First-principles data

Within DFT-r2SCAN, CaGe2O5 (C2/c, #15) is found to have a D_calc of 5.02 g/cm^3, an E_hull (compound itself excluded from the hull) of 85 meV per atom and a cohesive energy Ec of 5.21 eV/atom. Experimentally, CaGe2O5 (phase not stated) has a density of 4.86 g/cm³.

Pr(SeH)Se (P63/m) was studied in DFT-r2SCAN, where its D_calc equals 5.55 g/cm^3 and its E_hull (compound itself excluded from the hull) equals 54 meV per atom.

Within DFT-r2SCAN, GdYGaHf3N3 (C2/m, #12) is found to have a D_calc of 10.44 g/cm^3, a cohesive energy Ec of 6.40 eV/atom and a D(EF) of 0.299 per eV per atom.

Mg27Te16Se7S4 (R3m) was studied in r²SCAN+rVV10, where its D_calc equals 3.52 g/cm^3, its E_hull (compound itself excluded from the hull) equals 36 meV per atom and its cohesive energy Ec equals 3.44 eV/atom.

Within DFT-r2SCAN, TaWCN (Pmm2) is found to have a D_calc of 15.29 g/cm^3, a cohesive energy Ec of 7.79 eV/atom and a D(EF) of 0.07 per eV per atom.

Gd24Ga8O47 (Pm, #6) was studied in DFT-r2SCAN, where its D_calc equals 7.63 g/cm^3, its E_hull (compound itself excluded from the hull) equals 17 meV per atom and its cohesive energy Ec equals 6.53 eV/atom.

orthorhombic Ba2SiO4 (Pnma) was studied in DFT-r2SCAN, where its D_calc equals 5.44 g/cm^3 and its cohesive energy Ec equals 6.14 eV/atom. In the lab, it shows a density of 5.4 g/cm³.

Within DFT-r2SCAN, RaHf8C2N8 (Pm, #6) (treated as non-magnetic) is found to have a D_calc of 11.18 g/cm^3, a cohesive energy Ec of 7.26 eV/atom and a D(EF) of 0.095 per eV per atom.

NiZn2 (Cmm2, #35) was studied in DFT-r2SCAN, where its D_calc equals 8.53 g/cm^3, its E_hull (compound itself excluded from the hull) equals 42 meV per atom, its cohesive energy Ec equals 2.71 eV/atom and its D(EF) equals 0.28 per eV per atom.

Within DFT-r2SCAN, NdSc4BiSb4 (I4/m) is found to have a D_calc of 6.19 g/cm^3, an E_hull (compound itself excluded from the hull) of 48 meV per atom and a D(EF) of 0.14 per eV per atom.

Within DFT-r2SCAN, Ba6Ir5Te16 (C2/m, #12) is found to have a D_calc of 7.08 g/cm^3, an E_hull (compound itself excluded from the hull) of 111 meV per atom, a cohesive energy Ec of 4.14 eV/atom and a D(EF) of 0.43 per eV per atom.

Within r²SCAN+rVV10, Ta3S (P4/nmm) (no spin) is found to have a D_calc of 13.85 g/cm^3, a cohesive energy Ec of 7.56 eV/atom and a D(EF) of 0.56 per eV per atom.

Within DFT-r2SCAN, Ag7ZnGa7TcTe4S12 (P1) is found to have a D_calc of 5.07 g/cm^3, an E_hull (compound itself excluded from the hull) of 113 meV per atom and a cohesive energy Ec of 3.36 eV/atom.

Within r²SCAN+rVV10, Sc5Se6S2 (R-3m, #166) is found to have a D_calc of 4.13 g/cm^3, an E_hull (compound itself excluded from the hull) of 104 meV per atom, a cohesive energy Ec of 5.20 eV/atom and a D(EF) of 0.36 per eV per atom.

Within DFT-r2SCAN, KCaSbO4 (Pbcn, #60) is found to have a D_calc of 4.26 g/cm^3 and a cohesive energy Ec of 4.61 eV/atom.

SnSiO4 (Cc, #9) was studied in DFT-r2SCAN, where its D_calc equals 5.66 g/cm^3 and its cohesive energy Ec equals 5.45 eV/atom.